In-Ga-Zn oxide (amorphous, 1:4:1 metal atomic ratio), In atom (neighbours O at 2.09, 2.09, 2.14, 2.25 and 2.41 Å; nearest metal Ga at 3.13 Å; 4.89 Å from the defect) at an O vacancy (charge +1; the missing O was bonded to 3 Ga; nearest metals Ga at 1.8 Å, Ga at 2.0 Å, Ga at 2.2 Å, Zn at 2.9 Å and Ga at 2.9 Å) by r²SCAN (remark: not checked against measurements; a learned potential made the glass; it may ionize in a larger cell; this method's Ga and In couplings were 30 to 70% too small in two measured radicals; the isotropic part lacks core polarization; this form is never the stable one in HSE06) -> isotropic ¹¹⁵In hyperfine coupling 108 MHz, principal ¹¹⁵In hyperfine value (smallest in size) 108 MHz, principal ¹¹⁵In hyperfine value (middle in size) 108 MHz, principal ¹¹⁵In hyperfine value (largest in size) 109 MHz
bare TiN(100) slab, reaction Ru(EtCp)2 → C14H17Ru* + H* (by C-H scission, on the surface's metal atoms; Ru(EtCp)2 = bis(ethylcyclopentadienyl)ruthenium) at a full inhibitor layer of bis(dimethylamino)dimethylsilane (bound by SiMe2(NMe2)2 → SiC4H12N* + C2H6N*; 1.1 per nm²), less one molecule per cell,, A = 1.78 nm² per cell by rev-vdW-DF2//r2SCAN+rVV10 (remark: not checked against measurements) -> reaction energy (from the separated reactants to the adsorbed products) -0.96 eV
single Ru atom adsorbed on the Ir(111) surface at 1/4 ML S coverage by RPBE (remark: the same calculation in r2SCAN+rVV10 missed its lab check on metal adatoms; functionals disagree on its spin; the added element's arrangement is assumed) -> adsorption energy from the free atom (negative if bound) -4.084 eV
baddeleyite-type hafnium dioxide, Ni_Hf, lowest-energy configuration for each charge state by r²SCAN (remark: the spin is unsure; not checked against measurements) -> transition level above valence band (-1/-2) 1.20 eV, pressure coefficient of the transition level's height above the valence band (-1/-2) 25 meV/GPa, pressure coefficient of the transition level's depth below the conduction band (-1/-2) -19 meV/GPa